Calculated properties

At the PBEsol level, tetragonal BaPt<sub>4</sub>Si<sub>4</sub>(100) (space group I4/m, #87) (t<sub>film</sub> = 16.9 Å) shows a workfunction of 4.29 eV.